DFT results

BST 50/50 (space group Cm), neutral native O interstitial, supercell size: 30 atoms, reference: pure elements / GGA-PBEsol / E_f 1.6 eV